Task: estimate the r2SCAN+rVV10 result for a C atom (in C4H11HfN2; bonded to 3 H and N; one of 3 alike) of the adsorbed product of the step O-Hf(NMe2)3* → O-Hf(NMe2)(NMeCH2)* + HNMe2 (earlier: Hf(NMe2)4 binds at O-H and loses NMe2 as HNMe2) on hydroxylated m-HfO2(-111) slab with 2.3 singly coordinated and 2.3 bridge-bonded OH groups per nm² of surface (coverage 0.76 per nm²) (remark: the product may have lower forms).
Answer: smallest bond length d(C–H) 1.09 Å, largest bond length d(C–H) 1.10 Å, interatomic distance between bonded C and N atoms 1.48 Å and z coordinate relative to the highest non-hydrogen atom of the slab without adsorbate 1.3 Å

Task: estimate the r2SCAN+rVV10 result for a C atom (bonded to 3 H and O) of intact adsorbed MeOH on dehydrated amorphous SiO2 with strained, exposed Si sites and 1.4 free OH/nm² (coverage 0.69 per nm²) (remark: one small patch, and a learned potential made the glass; the surface is metastable, as it has a lower form).
Answer: smallest bond length d(C–H) 1.08 Å, largest bond length d(C–H) 1.09 Å, interatomic distance between bonded C and O atoms 1.46 Å and z coordinate relative to the highest non-hydrogen atom of the slab without adsorbate 0.4 Å